SnGeSTe in R3m, (11-20) face, t_film = 8.3 Å by DFT-LDA -> EA 4.27 eV
InAl3AsBi3 in Cm, (010) face, t_film = 8.9 Å by DFT-LDA -> EA 4.09 eV